amorphous multicomponent oxide with In, Ga and Zn cations in a mole ratio of 2:1:1, Ga atom (bonded to 4 O at 1.79 to 1.88 Å), pristine, quenched model 7 by DFT (r2SCAN) (remark: such values missed their lab check; a learned potential made the glass) => ⁷¹Ga C_Q -13.2 MHz, electric field gradient asymmetry parameter 0.87
Ru (ruthenium metal) (space group P63/mmc, hexagonal), atomic H_ads on the (0001) face, unreconstructed, with the A step (close-packed, with a square microfacet), on the vicinal (01-19) surface with terraces 10.5 Å wide on average, between A and B steps in turn, one H per 8.1 Å of step, with H at the step, in an fcc hollow, bonded to 1 Ru of the step's foot and 2 Ru of the terrace by r2SCAN+rVV10 on rescaled PBEsol geometries (remark: not checked against measurements) => relative energy ΔE with respect to the most favorable terrace site 0.05 eV
a-InGaZnO4, In atom (bonded to 5 O and 1 H; to 6 O without the defect; 2.08 Å from the defect) at an O vacancy holding one H (charge -1; as H on metal; the missing O was bonded to 3 In and 1 Zn; nearest metals Zn at 1.5 Å, Zn at 1.7 Å, Zn at 1.8 Å, Zn at 2.4 Å and Zn at 3.2 Å) by HSE06 on r2SCAN geometries (remark: such values missed their lab check, which had only other elements; a learned potential made the glass; metals trap two of the electrons, and in HSE06 such forms are almost never as stable as charge +1; includes a lasting rearrangement of the glass) => ¹¹⁵In quadrupolar coupling constant C_Q 154 MHz
Al-doped monoclinic ZrO2 (P21/c) with Al on 6.25% of cation sites and charge-compensating vacancies on 1.56% of O sites, ε_xx = ε_yy = +1% referred to the polar phase's (001) plane, this phase's own lowest-energy orientation, one SQS realization, Zr30Al2O63 by DFT-PBEsol (remark: not checked against measurements) => energy relative to the polar orthorhombic Pca2_1 film -44.6 meV per formula unit
wurtzite ZnO (space group P63mc), F on O's site next to a vacancy of Zn, charge 0, spin 1/2, about C1 symmetry, nucleus: O with 3 Zn at 2.00 to 2.01 Å, with the most spin by hybrid DFT (HSE06) => ¹⁷O hyperfine coupling (A_xx + A_yy + A_zz)/3 -54.9 MHz, A_dip(¹⁷O) (A∥ = A_iso + 2A_dip) -125 MHz, ¹⁷O quadrupolar coupling constant C_Q -13.1 MHz, asymmetry parameter η 0.01, Voronoi spin population of the atom 0.852 electrons, site-projected net spin of s character (PAW sphere) 0.013 electrons
Mo adatoms on Mo(111), 1.2 nm² surface supercell by optB88-vdW//rev-vdW-DF2 (remark: not checked against measurements) => E_form per adsorbate (mean, 0.8 nm⁻², μ_Mo = bulk Mo) 0.19 eV, E_form per adsorbate (mean, 5.8 nm⁻², μ_Mo = bulk Mo) -0.01 eV, E_form per adsorbate (mean, 17.5 nm⁻², μ_Mo = bulk Mo) 0.01 eV
Cl_O defect in a-Ga-Zn-O (Ga/Zn = 1/2), Fermi level at the conduction band edge, reference states ½Cl2 and ½O2, oxygen site with original nearest neighbors Ga (1.85 Å) and Zn (1.97, 2.02, 2.12 Å) by DD-PBE0 (remark: a learned potential made the glass; not checked against measurements; one site in one model; the ion has left its site, so it's more like an interstitial near a neutral vacancy) => charged-state formation energy (q = -1) 1.58 eV
pristine (100) surface of TiN, reaction HBpin → C6H12BO2* + H* (by C-H scission, on the surface's metal atoms; HBpin = pinacolborane), 1.16 nm² supercell, gas pressure 10 Pa by transition-state theory on rev-vdW-DF2//r2SCAN+rVV10 (remark: this method missed its lab check on sticking probabilities; assumes that the H is carried off; with estimated vibrations) => log10 of the net rate per site in s⁻¹ at 150 °C, ignoring competing reactions -10.9, log10 of the net rate per site in s⁻¹ at 250 °C, ignoring competing reactions -7.3, log10 of the net rate per site in s⁻¹ at 350 °C, ignoring competing reactions -6.4, log10 of the net rate per site in s⁻¹ at 450 °C, ignoring competing reactions -5.7